DFT results

According to revTPSS, orthorhombic Tl2Au2Se3S in Amm2, no. 38 has a density of states within about 0.2 eV of the Fermi level of 0.069 states/eV per atom. At the LAK level, ScBiS2 in C2/c shows a density of states within about 0.2 eV of the Fermi level of 0.114 states/eV per atom. According to N12, Zr2GaC MAX phase has a density of states within about 0.2 eV of the Fermi level of 0.342 states/eV per atom and an energy relative to the R3m structure of -26.11 meV/atom. At the TM level, tetragonal Cu3In in I4/mmm, no. 139 shows a density of states within about 0.2 eV of the Fermi level of 0.274 states/eV per atom and a mean Fermi velocity of 12.21 10⁵ m/s. At the HSE06 hybrid DFT level, monoclinic HfNbTi2N2 in Pm, no. 6 (using the HfZrTi2N2 cell parameters) shows a density of states within about 0.2 eV of the Fermi level of 0.332 states/eV per atom. According to SOGGA, Ta4CuAu2 in Cmmm has a density of states within about 0.2 eV of the Fermi level of 0.743 states/eV per atom. At the DFT (PBEsol) level, YCu3Sb2 in P-3m1 shows a density of states within about 0.2 eV of the Fermi level of 0.125 states/eV per atom. According to DFT-LDA, rhombohedral Sc4Te3 in R-3m, no. 166 (using the Sc4Se3 cell parameters) has a density of states within about 0.2 eV of the Fermi level of 0.597 states/eV per atom.